Calculated properties

Within r2SCAN meta-GGA, an O atom (bonded to 4 In; 2.96 Å from the defect) at interstitial H (charge +1; as a hydroxyl; nearest metals In at 2.5 Å, Ga at 2.6 Å, Zn at 2.6 Å, In at 2.6 Å and In at 2.7 Å) in non-crystalline In–Ga–Zn oxide with [In]:[Ga]:[Zn] = 3:1:1 (remark: not checked against measurements; a learned potential made the glass; without the cell's charged background, about 0.2 eV higher per unit of positive charge; with the core hole its sign may differ) is found to have an initial-state O 1s binding-energy shift (relative to its element's mean in the defect-free film) of 0.13 eV and an initial-state O 1s binding-energy shift (relative to the same atom without the defect) of 0.02 eV.
An O atom (bonded to 3 In and 1 Ga; 3.05 Å from the defect) at an O vacancy (charge 0; the missing O was bonded to 3 In and 1 Zn; nearest metals In at 1.9 Å, Zn at 1.9 Å, In at 2.1 Å, In at 3.2 Å and Zn at 3.5 Å) in non-crystalline In–Ga–Zn oxide with [In]:[Ga]:[Zn] = 3:2:1 was studied in r2SCAN meta-GGA (remark: not checked against measurements; a learned potential made the glass; it may ionize in a larger cell; with the core hole its sign may differ), where its initial-state O 1s binding-energy shift (relative to its element's mean in the defect-free film) equals -0.01 eV and its initial-state O 1s binding-energy shift (relative to the same atom without the defect) equals 0.07 eV.
Within r2SCAN meta-GGA, an O atom (bonded to 1 In, 1 Ga and 2 Zn; 3.02 Å from the defect) at an O vacancy holding one H (charge +1; as H on metal; the missing O was bonded to 2 In, 1 Ga and 1 Zn; nearest metals Ga at 1.6 Å, Zn at 2.1 Å, In at 2.4 Å, In at 2.5 Å and Ga at 3.2 Å) in non-crystalline In–Ga–Zn oxide with [In]:[Ga]:[Zn] = 4:1:1 (remark: not checked against measurements; a learned potential made the glass; without the cell's charged background, about 0.2 eV higher per unit of positive charge; with the core hole its sign may differ) is found to have an initial-state O 1s binding-energy shift (relative to its element's mean in the defect-free film) of 0.18 eV and an initial-state O 1s binding-energy shift (relative to the same atom without the defect) of 0.05 eV.
Within r2SCAN meta-GGA, an O atom (bonded to 4 In; 2.94 Å from the defect) at an O vacancy (charge 0; the missing O was bonded to 4 In; nearest metals In at 1.7 Å, In at 2.2 Å, In at 2.4 Å, In at 2.8 Å and In at 3.3 Å) in amorphous oxide of In and Ga in the atomic ratio 3:1 (remark: not checked against measurements; a learned potential made the glass; it may ionize in a larger cell; with the core hole its sign may differ) is found to have an initial-state O 1s binding-energy shift (relative to its element's mean in the defect-free film) of 0.17 eV and an initial-state O 1s binding-energy shift (relative to the same atom without the defect) of -0.07 eV.